Si-alloyed polar Pca2₁ ZrO2 with Si on 6.25% of cation sites, (001) film at -1% biaxial strain, one quasi-random Zr30Si2O64 cell, uniform polarization reversal with oxygen crossing the cation planes, through Pbcm | DFT (PBEsol) (remark: not checked against measurements) | ΔEsw (switching barrier) 164.4 meV per formula unit | energy difference between the reversed and initial states at fixed dopant positions -2.4 meV per formula unit | spontaneous polarization Ps (half the switched charge along c) 79.1 μC/cm2
Ca-Hf co-doped wurtzite GaN with 12.5% Ca and 12.5% Hf on the cation sites, stress-free, one quasi-random Ga36Ca6Hf6N48 cell, uniform polarization reversal through the layered hexagonal structure | HSE06 on r2SCAN+rVV10 geometries (remark: not checked against measurements) | ΔEsw (switching barrier) 285.7 meV per formula unit
cadmium-doped HfO2 in the polar Pca2_1 phase, Cd on 6.25% of cation sites with compensating V_O on 3.12% of O sites, stress-free, one quasi-random Hf30Cd2O62 cell, uniform polarization reversal through the tetragonal structure | r2SCAN+rVV10 (remark: not checked against measurements; the tetragonal structure is distorted) | ΔEsw (switching barrier) 60.2 meV per formula unit | energy difference between the reversed and initial states at fixed dopant positions 32.8 meV per formula unit | spontaneous polarization Ps (half the switched charge along c) 46.1 μC/cm2
wurtzite GaN with In on 33.3% of the cation sites, (0001) film at +1% biaxial strain, one quasi-random Ga32In16N48 cell, uniform polarization reversal through the layered hexagonal structure | DFT (PBEsol) (remark: not checked against measurements) | ΔEsw (switching barrier) 452.6 meV per formula unit | energy difference between the reversed and initial states at fixed dopant positions 0.1 meV per formula unit | spontaneous polarization Ps (half the switched charge along c) 120.0 μC/cm2
Mg-substituted wurtzite ZnO (50% cation-site substitution), (0001) film at +2% biaxial strain, one quasi-random Zn24Mg24O48 cell, uniform polarization reversal through the layered hexagonal structure | r2SCAN meta-GGA (remark: not checked against measurements) | ΔEsw (switching barrier) 74.8 meV per formula unit | energy difference between the reversed and initial states at fixed dopant positions 0.0 meV per formula unit
wurtzite GaN with Y on 33.3% of the cation sites, (0001) film at +1% biaxial strain, one quasi-random Ga32Y16N48 cell, lowest unconstrained path found for polarization reversal in 48 formula units | HSE06 on r2SCAN+rVV10 geometries (remark: not checked against measurements) | ΔEsw (switching barrier) 48.4 meV per formula unit
cation-codoped polar orthorhombic HfO2 containing Al (12.5% of cation sites) and Ta (12.5% of cation sites), stress-free, one quasi-random Hf24Al4Ta4O64 cell, uniform polarization reversal through the tetragonal structure | DFT-LDA (remark: not checked against measurements; the tetragonal structure is no minimum here, so the path may pass by others) | ΔEsw (switching barrier) 42.0 meV per formula unit | energy difference between the reversed and initial states at fixed dopant positions -8.7 meV per formula unit | spontaneous polarization Ps (half the switched charge along c) 48.4 μC/cm2
La-substituted wurtzite Al0.83Sc0.17N (8.33% cation-site substitution), stress-free, one quasi-random Al36Sc8La4N48 cell, uniform polarization reversal through the layered hexagonal structure | DFT-LDA (remark: not checked against measurements) | ΔEsw (switching barrier) 161.0 meV per formula unit | energy difference between the reversed and initial states at fixed dopant positions 6.8 meV per formula unit | spontaneous polarization Ps (half the switched charge along c) 116.4 μC/cm2
polar orthorhombic (Pca21) HfO2 with Al on 12.5% of the cation sites, Ti on 6.25% of the cation sites and compensating vacancies on 3.12% of the O sites, stress-free, one quasi-random Hf26Al4Ti2O62 cell, uniform polarization reversal through the tetragonal structure | DFT-LDA (remark: not checked against measurements; the polar phase is strongly distorted; includes an atom's hop to another site; the tetragonal structure is distorted) | ΔEsw (switching barrier) 13.3 meV per formula unit | energy difference between the reversed and initial states at fixed dopant positions -0.9 meV per formula unit | spontaneous polarization Ps (half the switched charge along c) 36.4 μC/cm2
antimony-doped ZrO2 in the polar Pca2_1 phase, Sb on 12.5% of cation sites with compensating V_O on 3.12% of O sites, stress-free, one quasi-random Zr28Sb4O62 cell, uniform polarization reversal with oxygen crossing the cation planes, through Pbcm | HSE06 on r2SCAN+rVV10 geometries (remark: not checked against measurements) | ΔEsw (switching barrier) 192.6 meV per formula unit
In-substituted wurtzite AlN (33.3% cation-site substitution), (0001) film at +2% biaxial strain, one quasi-random Al32In16N48 cell, lowest unconstrained path found for polarization reversal in 48 formula units | DFT-LDA (remark: not checked against measurements) | ΔEsw (switching barrier) 87.9 meV per formula unit
Si-alloyed polar Pca2₁ Hf0.5Zr0.5O2 with Si on 6.25% of cation sites, (111) film at -1% biaxial strain, one quasi-random Hf15Zr15Si2O64 cell, lowest unconstrained path found for polarization reversal in 32 formula units | r2SCAN meta-GGA (remark: not checked against measurements; the path passes a structure below both polar states) | ΔEsw (switching barrier) 4.4 meV per formula unit
wurtzite AlN:Hf with 12.5% cation-site substitution and 4.17% of cation sites vacant for charge compensation, stress-free, one quasi-random Al40Hf6N48 cell, uniform polarization reversal through the layered hexagonal structure | HSE06 on r2SCAN+rVV10 geometries (remark: not checked against measurements) | ΔEsw (switching barrier) 137.9 meV per formula unit
Nb- and N-doped o-Hf0.5Zr0.5O2 (Pca2₁), Nb on 6.25% of cation sites and N on 3.12% of anion sites, stress-free, one quasi-random Hf15Zr15Nb2O62N2 cell, uniform polarization reversal with oxygen crossing the cation planes, through Pbcm | r2SCAN+rVV10 (remark: not checked against measurements) | ΔEsw (switching barrier) 145.1 meV per formula unit | energy difference between the reversed and initial states at fixed dopant positions 8.6 meV per formula unit | spontaneous polarization Ps (half the switched charge along c) 67.0 μC/cm2
Y-substituted wurtzite Al0.67Sc0.33N (8.33% cation-site substitution), (0001) film at +1% biaxial strain, one quasi-random Al28Sc16Y4N48 cell, uniform polarization reversal through the layered hexagonal structure | DFT-LDA (remark: not checked against measurements) | ΔEsw (switching barrier) 119.7 meV per formula unit | energy difference between the reversed and initial states at fixed dopant positions 3.8 meV per formula unit
polar orthorhombic (Pca21) HfO2, (111) film at -2% biaxial strain, uniform polarization reversal with the polar and spacer layers swapping roles | DFT-LDA (remark: not checked against measurements) | ΔEsw (switching barrier) 66.4 meV per formula unit | spontaneous polarization Ps (half the switched charge along c) 60.7 μC/cm2
yttrium-doped ZrO2 in the polar Pca2_1 phase, Y on 6.25% of cation sites with compensating V_O on 1.56% of O sites, (111) film at +1% biaxial strain, one quasi-random Zr30Y2O63 cell, uniform polarization reversal through the tetragonal structure | r2SCAN meta-GGA (remark: not checked against measurements) | ΔEsw (switching barrier) 27.4 meV per formula unit | energy difference between the reversed and initial states at fixed dopant positions 12.6 meV per formula unit | spontaneous polarization Ps (half the switched charge along c) 43.6 μC/cm2
Y-substituted wurtzite AlN (8.33% cation-site substitution), stress-free, one quasi-random Al44Y4N48 cell, uniform polarization reversal through the layered hexagonal structure | HSE06 on r2SCAN+rVV10 geometries (remark: not checked against measurements) | ΔEsw (switching barrier) 212.7 meV per formula unit
polar orthorhombic (Pca21) Hf0.5Zr0.5O2 with Gd on 6.25% of the cation sites, Ge on 3.12% of the cation sites and compensating vacancies on 1.56% of the O sites, stress-free, one quasi-random Zr15Hf14Gd2GeO63 cell, uniform polarization reversal through the tetragonal structure | HSE06 on r2SCAN+rVV10 geometries (remark: not checked against measurements) | ΔEsw (switching barrier) 38.5 meV per formula unit
wurtzite AlN with B on 2.08% of the cation sites, stress-free, one quasi-random Al47BN48 cell, uniform polarization reversal through the layered hexagonal structure | r2SCAN meta-GGA (remark: not checked against measurements) | ΔEsw (switching barrier) 247.5 meV per formula unit | energy difference between the reversed and initial states at fixed dopant positions 0.0 meV per formula unit
Zn-Hf co-doped wurtzite AlN with 12.5% Zn and 12.5% Hf on the cation sites, stress-free, one quasi-random Al36Zn6Hf6N48 cell, uniform polarization reversal through the layered hexagonal structure | DFT (PBEsol) (remark: not checked against measurements) | ΔEsw (switching barrier) 135.7 meV per formula unit | energy difference between the reversed and initial states at fixed dopant positions -7.6 meV per formula unit | spontaneous polarization Ps (half the switched charge along c) 120.7 μC/cm2
Zn-Nb co-doped wurtzite GaN with 16.7% Zn and 8.33% Nb on the cation sites, stress-free, one quasi-random Ga36Zn8Nb4N48 cell, uniform polarization reversal through the layered hexagonal structure | DFT (PBEsol) (remark: not checked against measurements) | ΔEsw (switching barrier) 346.5 meV per formula unit | energy difference between the reversed and initial states at fixed dopant positions 1.4 meV per formula unit | spontaneous polarization Ps (half the switched charge along c) 131.3 μC/cm2
polar orthorhombic (Pca21) Hf0.5Zr0.5O2 with Y on 6.25% of the cation sites and compensating vacancies on 1.56% of the O sites, (111) film at -3% biaxial strain, one quasi-random Hf15Zr15Y2O63 cell, lowest unconstrained path found for polarization reversal in 32 formula units | HSE06 on r2SCAN+rVV10 geometries (remark: not checked against measurements; the path passes a structure below both polar states; the saddle is unconfirmed) | ΔEsw (switching barrier) 18.9 meV per formula unit
cation-codoped polar orthorhombic HfO2 containing Y (12.5% of cation sites) and Ta (12.5% of cation sites), stress-free, one quasi-random Hf24Y4Ta4O64 cell, uniform polarization reversal with the polar and spacer layers swapping roles | HSE06 on r2SCAN+rVV10 geometries (remark: not checked against measurements; may be too low, as this method's own top may lie elsewhere; another path to the same state is lower) | ΔEsw (switching barrier) 27.5 meV per formula unit
indium-doped ZrO2 in the polar Pca2_1 phase, In on 12.5% of cation sites with compensating V_O on 3.12% of O sites, stress-free, one quasi-random Zr28In4O62 cell, uniform polarization reversal through the tetragonal structure | r2SCAN+rVV10 (remark: not checked against measurements) | ΔEsw (switching barrier) 28.8 meV per formula unit | energy difference between the reversed and initial states at fixed dopant positions 27.0 meV per formula unit | spontaneous polarization Ps (half the switched charge along c) 40.4 μC/cm2
wurtzite AlN with La on 16.7% of the cation sites, stress-free, one quasi-random Al40La8N48 cell, uniform polarization reversal through the layered hexagonal structure | DFT (PBEsol) (remark: not checked against measurements) | ΔEsw (switching barrier) 277.6 meV per formula unit | energy difference between the reversed and initial states at fixed dopant positions 10.5 meV per formula unit | spontaneous polarization Ps (half the switched charge along c) 121.1 μC/cm2
Ti-alloyed polar Pca2₁ ZrO2 with Ti on 6.25% of cation sites, (111) film at +3% biaxial strain, one quasi-random Zr30Ti2O64 cell, uniform polarization reversal through the tetragonal structure | HSE06 on r2SCAN+rVV10 geometries (remark: not checked against measurements; the polar phase is strongly distorted) | ΔEsw (switching barrier) 22.3 meV per formula unit
polar o-ZrO2 with 6.25% of the cations replaced by La, placed by filling adjacent cation planes normal to its b axis in turn, and 1.56% of the O sites vacant for compensation, stress-free, Zr30La2O63 cell, uniform polarization reversal with oxygen crossing the cation planes, through Pbcm | DFT (PBEsol) (remark: not checked against measurements) | ΔEsw (switching barrier) 134.6 meV per formula unit | energy difference between the reversed and initial states at fixed dopant positions -0.2 meV per formula unit | spontaneous polarization Ps (half the switched charge along c) 66.1 μC/cm2
polar orthorhombic (Pca21) HfO2 with Y on 12.5% of the cation sites and compensating vacancies on 3.12% of the O sites, stress-free, one quasi-random Hf28Y4O62 cell, lowest unconstrained path found for polarization reversal in 32 formula units | HSE06 on r2SCAN+rVV10 geometries (remark: not checked against measurements; its saddle is one of uniform reversal) | ΔEsw (switching barrier) 32.6 meV per formula unit
Sc-substituted wurtzite GaN (37.5% cation-site substitution), stress-free, one quasi-random Ga30Sc18N48 cell, uniform polarization reversal through the layered hexagonal structure | r2SCAN+rVV10 (remark: not checked against measurements) | ΔEsw (switching barrier) 166.1 meV per formula unit | energy difference between the reversed and initial states at fixed dopant positions -0.8 meV per formula unit
Lu-substituted wurtzite AlN (33.3% cation-site substitution), (0001) film at +2% biaxial strain, one quasi-random Al32Lu16N48 cell, uniform polarization reversal through the layered hexagonal structure | DFT (PBEsol) (remark: not checked against measurements) | ΔEsw (switching barrier) 167.8 meV per formula unit | energy difference between the reversed and initial states at fixed dopant positions 1.5 meV per formula unit | spontaneous polarization Ps (half the switched charge along c) 94.6 μC/cm2
polar orthorhombic (Pca21) HfO2 with Ce on 12.5% of the cation sites, with the dopants filling adjacent cation planes in turn, normal to the polar phase's b axis, stress-free, Hf28Ce4O64 cell, uniform polarization reversal through the tetragonal structure | r2SCAN meta-GGA (remark: not checked against measurements) | ΔEsw (switching barrier) 57.8 meV per formula unit | energy difference between the reversed and initial states at fixed dopant positions -0.1 meV per formula unit | spontaneous polarization Ps (half the switched charge along c) 46.1 μC/cm2